| crystal | space group | case | method | remark | Seebeck coefficient (1e+18 cm⁻³ doping, 900 K) [μV K⁻¹] | Seebeck coefficient (1e+19 cm⁻³ doping, 900 K) [μV K⁻¹] | Seebeck coefficient (1e+20 cm⁻³ doping, 900 K) [μV K⁻¹] | Seebeck coefficient (1e+21 cm⁻³ doping, 900 K) [μV K⁻¹] |
|---|---|---|---|---|---|---|---|---|
| VRuAs | F-43m | electron transport | r2SCAN+SOC | The undoped crystal's own electrons and holes change the coefficient by 10 μV/K or more up to 10¹⁹ per cm³ at 600 K and up to 10²⁰ at 900 K, and the second set's often at heavier doping and lower temperature too. Those values hang on the gap, and on giving electrons and holes the same relaxation time. r2SCAN usually makes a gap too narrow. HSE06 gives these bands a gap of 1.08 eV | -39 | -104 | -296 | -193 |
| Ag3HfF7 | Cm | holes | r2SCAN+SOC | The holes are so heavy that they may hop rather than move in bands, which the calculation assumes | 872 | 674 | 476 | 276 |